First-principles data

## SnCuPdSc (F-43m, No. 216)
r2SCAN results
interband ε2 (3 eV): 11
interband ε2 (5 eV): 12

## C8H15F6N2P (P21/m)
r2SCAN+rVV10 results
volume: 8.9 Å³ per atom

## Pu3ScNa4Se8 (R-3m, No. 166)
r2SCAN+rVV10 shifted to the HSE06 gap results
refractive index at 589 nm (across c): 3.18
refractive index at 589 nm (along c): 2.42

## HfLa2Cs2Se6 (C2/m, No. 12)
r2SCAN+rVV10 results
electron mass (along b): 0.46 m_e
electron mass (at 7° from [101]): 0.86 m_e
electron mass (at 4° from [10−1]): 2.5 m_e

## FeNi2O4 (Fd-3m, No. 227)
r2SCAN+U results
permittivity at 633 nm (ε1): 3.4
permittivity at 633 nm (ε2): 2.6

## Eu2H3Br (P-3m1), 151Eu Mössbauer spectrum
r2SCAN results
isomer shift against EuF3 (Eu): -11.6 mm/s
quadrupole coupling (Eu): 10.97 mm/s
field gradient Vzz (Eu): 8.73 ×10²¹ V/m²
field gradient's asymmetry (Eu): 0.00

## Bi3O7As (R3m, No. 160)
r2SCAN shifted to the HSE06 gap results
onset of direct absorption at 1 per μm: 3.53 eV
calculated onset above band gap: 0.13 eV
onset of direct absorption at 10 per μm: 4.14 eV
direct absorption at 589 nm: 0.00 per μm
efficiency of an ideal solar cell 0.5 μm thick by direct absorption: 1.2 %

## MgNi3Zn2 (P4/mmm)
r2SCAN results
electrons per atom (filled shells, Ni 3d): 9.1
band centre from the Fermi level (filled shells, Ni 3d): -1.74 eV
electrons per atom (filled shells, Zn 3d): 10
band centre from the Fermi level (filled shells, Zn 3d): -7.38 eV

## Mn2La3N5 (Immm, No. 71)
r2SCAN results
elastic constant (C44): 119 GPa
elastic constant (C55): 68.1 GPa
elastic constant (C66): 78.6 GPa

## GaCo2 (Pnma, No. 62)
r2SCAN results
log moment slope with log volume: 0.54
hydrostatic bulk modulus: 162 GPa

## NiNd2O4 (I4/mmm, No. 139)
r2SCAN+U shifted to the HSE06 gap results
refractive index at 589 nm (across c): 2.17
refractive index at 589 nm (along c): 2.26

## RbKN2H4 (Pm, No. 6)
r2SCAN+rVV10 results
mean Bader charge (Rb): 0.81 e
mean Bader charge (K): 0.83 e
mean Bader charge (N): -1.34 e
mean Bader charge (H): 0.26 e